Computed values

the Σ59 (7-13)[11-2] symmetric tilt grain boundary in rock-salt TiC by r2SCAN => largest cavity radius, center to nearest nucleus 2.03 Å
Σ85 (13 1 0)[001] symmetric tilt grain boundary in bcc W by r2SCAN => largest cavity radius, center to nearest nucleus 2.37 Å